Within ωB97X-D3(BJ), the transition state of the gas-phase abstraction Ru(PhEt)(chd) + CH3 → Ru(cyclo[C(CHCH3)CHCHCHCHCH])(chd) + CH4 (doublet path; PhEt: ethylbenzene, chd: 1,3-cyclohexadiene) is found to have a r(C–H) for the bond being broken of 1.29 Å, an order of the breaking carbon-hydrogen bond from Mayer analysis of 0.53, a C···H separation in the nascent bond of 1.40 Å and a Mayer bond order of the incipient C···H bond of 0.51.
Within r2SCAN meta-GGA, the substitutional-interstitial W-H pair (W on the Cu site) in Cu in Fm-3m (108-site cell, d$_{pair}$ = 1.88 Å, 4 host neighbors in common, CN(H–Cu) = 5) is found to have a change in relaxation volume upon pair formation of 0.4 Å3, a largest displacement among the host lattice atoms of 0.09 Å, a W Bader charge of 0.58 e, a d$_{min}$(W-Cu) of 2.55 Å, an off-center displacement of W of 0.05 Å and a H Bader charge of -0.34 e.
Within rev-vdW-DF2//r2SCAN+rVV10, the reaction N-H* + SiHCl3 → N-SiHCl2* + HCl on amorphous Si3N4 with 4.3 NH2 and 4.3 NH per nm² (1.16 nm² cell) (remark: r2SCAN+rVV10 missed its lab check on barriers; includes a surface proton's move; its edge-sharing tetrahedra may be unusually reactive; one patch of a glass that a learned potential made; the slab has a lower form) is found to have an activation barrier relative to the adsorbed state of 0.53 eV.
Within binary-encounter-Bethe (BEB) theory on Hartree-Fock orbitals with an ωB97M-V threshold, gaseous WH6 (name: tungsten hexahydride) (remark: not checked against measurements; Hartree-Fock's electronic state may differ from DFT's) is found to have a total electron-impact ionization cross section at the peak of 8.26 Å² and a peak position of the electron-impact ionization cross section of 64 eV.